Simulation summary

compound, space group, theory, density [g/cm³], energy above competing phases [meV/atom], cohesive energy [eV/atom], states at Fermi level [per eV per atom]
TiMnSb4, I422, r²SCAN, 7.49, 77, 3.23, 0.30